First-principles data

At the PBE0 level, Li_i-N_O in low quartz (SiO2) (remark: the host may rearrange around N_O–Li_i(-2); some electrons of N_O–Li_i(-2) may be the host's own; the host may rearrange around Li_i(-1)) shows a binding energy for N_O′ + Li_i′ → (N_O–Li_i)′′ (energy released on pairing) of -0.11 eV.

At the r2SCAN level, a (1 1 0) slab of Nb7Mo in P4/mmm, No. 123 (outermost layer Nb7Mo, subsurface Nb7Mo) shows a scalar surface stress ½ Tr f (positive if tensile) of 2.9 N/m.

At the r2SCAN with HSE06 band edges level, interstitial O in Bi14Mo5O36 in C2 (in the growth that favours it most) (remark: further charges may be stable) shows a formation energy E_f of the defect with charge 0 for a Fermi level at the top of the valence band of 2.03 eV, a formation energy E_f of the defect with charge -1 for a Fermi level at the top of the valence band of 3.42 eV and a formation energy E_f of the defect with charge -2 for a Fermi level at the top of the valence band of 4.63 eV.

At the r2SCAN+rVV10 with HSE06 band edges level, the point defect O_Se in cristobalite-like GeSe2 in I-42d, No. 122 shows a charge-state transition level (0/2-) referenced to the VBM of 2.11 eV and a charge-state transition level (0/2-) under the CBM of 0.26 eV.

At the r2SCAN level, a (1 0 -1) slab of Sc4SiTe3 in P2/c, No. 13 (outermost layer Sc, subsurface Sc2SiTe3) shows a scalar surface stress ½ Tr f (positive if tensile) of 1.5 N/m.

According to r2SCAN, a (1 0 3) slab of Gd2BiO2 in I4/mmm, No. 139 (outermost layer O, subsurface Gd2Bi) has a Δz of surface O (positive away from the slab center) of 0.03 Å.

At the r2SCAN level, a (1 1 3) slab of W3Al8 in C2/m, No. 12 (outermost layer W, subsurface WAl8) shows a surface energy γ of 1.7 J m-2.

According to r2SCAN, a (1 0 1) slab of Ti5Si3 in I4/mcm, No. 140 (outermost layer a half-occupied layer of Si, subsurface Ti) has a work function Φ of 4.0 eV. Experiment gives Ti5Si3 (P63/mcm) a work function of 3.71 eV.

According to HSE06, the point defect Sr_Ag in epsilon-Ag2V4O11 has a charge-state transition level (+/0) referenced to the VBM of 1.87 eV and a charge-state transition level (+/0) under the CBM of 0.03 eV.

According to r2SCAN with HSE06 band edges, the point defect P_Ga in CuAu-ordered GaAs0.5P0.5 (growth conditions most conducive to defect formation) has a formation energy E_f of the defect with charge +2 for a Fermi level at the top of the valence band of 0.50 eV, a formation energy E_f of the defect with charge +1 for a Fermi level at the top of the valence band of 1.20 eV, a formation energy E_f of the defect with charge 0 for a Fermi level at the top of the valence band of 2.16 eV, a formation energy E_f of the defect with charge -1 for a Fermi level at the top of the valence band of 3.81 eV and a formation energy E_f of the defect with charge -2 for a Fermi level at the top of the valence band of 5.74 eV.

According to r2SCAN with HSE06 band edges, the point defect Li_Cd in ordered Hg0.5Cd0.5O in R-3m, No. 166 (equilibrated with the crystal's decomposition phases) has a formation energy E_f of the defect with charge +1 for a Fermi level at the top of the valence band of 2.76 eV, a formation energy E_f of the defect with charge 0 for a Fermi level at the top of the valence band of 2.36 eV and a formation energy E_f of the defect with charge -1 for a Fermi level at the top of the valence band of 2.59 eV.

At the r2SCAN with HSE06 band edges level, the point defect V_O in ν-SmBO3 (2i Wyckoff site with reduced coordinates (0.03, 0.03, 0.77)) (remark: further charges may be stable) shows a no-phonon line energy for hole trapping by the defect in charge state 0 of 3.57 eV, a structural relaxation energy after a defect of charge 0 captures a hole of 1.26 eV, an average phonon energy for hole capture in charge state 0 of 87 meV, a lower-bound Huang-Rhys factor for capture of a hole by the defect with charge 0 of 14.5, a classical barrier ΔE_b for non-radiative hole capture in the 0 charge state of 1.07 eV and a luminescence peak if a centre of charge 0 captures a hole radiatively of 2.32 eV.